Formula & Space group & Case & Theory & Remark & Result \\
\hline
monoclinic hafnium oxide & - & selenium dopant on an oxygen site (SeO), O site surrounded by 3 Hf atoms averaging 2.08 Å away, m_tot(q = 0) = 0 μB, m_tot(q = -1) = 1 μB & r2SCAN + one-dimensional multiphonon theory with HSE06 coupling & one charge would lose its carrier to a band; from an extrapolated curve; near or past the s-wave limit, so it only shows fast capture; such values missed their lab check badly, and real capture can be far faster & direct multiphonon capture cross-section at 300 K (electron capture at charge 0) 3.4e-17 cm² \\
wurtzite GaN & P63mc & B on Ga's site next to a vacancy of Ga, net spin 3 μB at charge 0 and 2 μB at charge -1, in a metastable form at charge -1 & HISS + one-dimensional multiphonon theory with HSE06 coupling & the spin is unsure; from an extrapolated curve; other routes probably dominate; such values missed their lab check badly, and real capture can be far faster & direct multiphonon capture cross-section at 300 K (hole capture at charge -1) 5.9e-19 cm² \\
zinc-blende GaAs & F-43m & vacancy of Ga, net spin 1 μB at charge -2 and 0 μB at charge -3 & HISS + one-dimensional multiphonon theory with HSE06 coupling & such values missed their lab check badly, and real capture can be far faster & direct multiphonon capture cross-section at 300 K (electron capture at charge -2) 1.2e-19 cm² \\
sapphire (alumina) & - & aluminum vacancy (VAl), net magnetization 1 μB (q = -2), 0 μB (q = -3) & r2SCAN + one-dimensional multiphonon theory with HSE06 coupling & less sure for a partly filled level; from an extrapolated curve; near or past the s-wave limit, so it only shows fast capture; depends on where the coupling is taken; such values missed their lab check badly, and real capture can be far faster & direct multiphonon capture cross-section at 300 K (hole capture at charge -3) 6.2e-15 cm² \\
β-silicon nitride & - & rhenium dopant on a silicon site (ReSi), net magnetization 0 μB (q = -3), 1 μB (q = -4) & HSE06 + one-dimensional multiphonon theory & one charge is never the lowest (negative U); an unsure charge correction; the repulsion is overstated; such values missed their lab check badly, and real capture can be far faster & direct multiphonon capture cross-section at 300 K (electron capture at charge -3) 1.3e-23 cm²; direct multiphonon capture cross-section at 450 K (electron capture at charge -3) 2e-22 cm²; direct multiphonon capture coefficient at 300 K (electron capture at charge -3) 1.8e-16 cm³/s; activation energy of the capture cross-section near 300 K (electron capture at charge -3) 0.19 eV \\
InGaZnO4 & P2/m & interstitial F next to interstitial H, with its cations ordered, net spin 1 μB at charge +1 and 0 μB at charge 0 & HSE06 + one-dimensional multiphonon theory & the same atoms are lower as another defect; other routes probably dominate; such values missed their lab check badly, and real capture can be far faster & direct multiphonon capture cross-section at 300 K (electron capture at charge +1) 1.7e-17 cm²; direct multiphonon capture cross-section at 150 K (electron capture at charge +1) 5.6e-18 cm²; direct multiphonon capture cross-section at 450 K (electron capture at charge +1) 3.2e-17 cm²; direct multiphonon capture coefficient at 300 K (electron capture at charge +1) 4e-10 cm³/s; activation energy of the capture cross-section near 300 K (electron capture at charge +1) 0.05 eV \\
4H-silicon carbide & P6₃mc, #186 & carbon vacancy (VC), at the k site of C, total magnetic moment 0 μ_B for q = 0 and 1 μ_B for q = -1 & r2SCAN + one-dimensional multiphonon theory with HSE06 coupling & a lower electronic state was found; one charge is never the lowest (negative U); the carrier changes its orbital on the way; from an extrapolated curve; such values missed their lab check badly, and real capture can be far faster & direct multiphonon capture cross-section at 300 K (electron capture at charge 0) 5.9e-17 cm² \\
ordered Hf₀.₅Zr₀.₅O₂ & Pc, #7 & gallium dopant on a hafnium site (GaHf), total spin moment of 2 μB in the +1 charge state and 1 μB in the 0 charge state, with a metastable structure in the +1 charge state & HISS + one-dimensional multiphonon theory with HSE06 coupling & the same atoms are lower as another defect; the host also self-traps holes; near or past the s-wave limit, so it only shows fast capture; such values missed their lab check badly, and real capture can be far faster & direct multiphonon capture cross-section at 300 K (hole capture at charge 0) 2e-14 cm² \\
AlN (aluminum nitride) & - & interstitial hydrogen (Hᵢ), total spin moment of 0 μB in the +1 charge state and 1 μB in the 0 charge state, with a metastable structure in the +1 charge state & HSE06 + one-dimensional multiphonon theory & one charge is never the lowest (negative U); the carrier changes its orbital on the way; one vibration describes it poorly; from an extrapolated curve; other routes probably dominate; such values missed their lab check badly, and real capture can be far faster & direct multiphonon capture cross-section at 300 K (electron capture at charge +1) 6.8e-15 cm²; direct multiphonon capture cross-section at 150 K (electron capture at charge +1) 1.3e-14 cm²; direct multiphonon capture cross-section at 450 K (electron capture at charge +1) 5e-15 cm²; direct multiphonon capture coefficient at 300 K (electron capture at charge +1) 1.4e-07 cm³/s; activation energy of the capture cross-section near 300 K (electron capture at charge +1) -0.02 eV \\
Si (silicon) & - & pair made of substitutional arsenic and substitutional carbon (AsSi–CSi), net magnetization 0 μB (q = +1), 1 μB (q = 0) & HISS + one-dimensional multiphonon theory with HSE06 coupling & the pair isn't bound at some charges; from an extrapolated curve; near or past the s-wave limit, so it only shows fast capture; such values missed their lab check badly, and real capture can be far faster & direct multiphonon capture cross-section at 300 K (electron capture at charge +1) 2.9e-13 cm² \\
alpha-quartz SiO2 & P3221 & interstitial Fe, net spin 3 μB at charge +1 and 4 μB at charge 0, in a metastable form at charge +1 & HSE06 + one-dimensional multiphonon theory & the carrier changes its orbital on the way; one vibration describes it poorly; from an extrapolated curve; other routes probably dominate; such values missed their lab check badly, and real capture can be far faster & direct multiphonon capture cross-section at 300 K (electron capture at charge +1) 4.4e-18 cm²; direct multiphonon capture cross-section at 150 K (electron capture at charge +1) 7.7e-24 cm²; direct multiphonon capture cross-section at 450 K (electron capture at charge +1) 3.1e-16 cm²; direct multiphonon capture coefficient at 300 K (electron capture at charge +1) 7.3e-11 cm³/s; activation energy of the capture cross-section near 300 K (electron capture at charge +1) 0.34 eV \\
monoclinic zirconia & P2₁/c, #14 & aluminum dopant on a zirconium site (AlZr), net magnetization 1 μB (q = 0), 0 μB (q = -1) & HISS + one-dimensional multiphonon theory with HSE06 coupling & the same atoms are lower as another defect; the carrier changes its orbital on the way; the host also self-traps holes; from an extrapolated curve; near or past the s-wave limit, so it only shows fast capture; such values missed their lab check badly, and real capture can be far faster & direct multiphonon capture cross-section at 300 K (hole capture at charge -1) 7.5e-13 cm² \\
β-gallium oxide & - & pair made of an oxygen vacancy and interstitial hydrogen (V_O–Hᵢ), O site, CN = 3 (Ga), d_avg = 1.91 Å, M = 0 μB (q = +3), 1 μB (q = +2), metastable at q = +3 & HSE06 + one-dimensional multiphonon theory & it has rearranged away from the named sites; one charge is never the lowest (negative U); the pair isn't bound at some charges; one vibration describes it poorly; from an extrapolated curve; near or past the s-wave limit, so it only shows fast capture; such values missed their lab check badly, and real capture can be far faster & direct multiphonon capture cross-section at 300 K (electron capture at charge +3) 1.5e-11 cm²; direct multiphonon capture cross-section at 150 K (electron capture at charge +3) 3.3e-11 cm²; direct multiphonon capture cross-section at 450 K (electron capture at charge +3) 8.5e-12 cm²; direct multiphonon capture coefficient at 300 K (electron capture at charge +3) 0.00033 cm³/s; activation energy of the capture cross-section near 300 K (electron capture at charge +3) -0.03 eV \\
Ge (germanium) & - & substitutional nitrogen (NGe), total spin moment of 1 μB in the 0 charge state and 0 μB in the -1 charge state, with a metastable structure in the 0 charge state & DD-r2SCAN + one-dimensional multiphonon theory with HSE06 coupling & from an extrapolated curve; such values missed their lab check badly, and real capture can be far faster & direct multiphonon capture cross-section at 300 K (hole capture at charge -1) 6.9e-14 cm² \\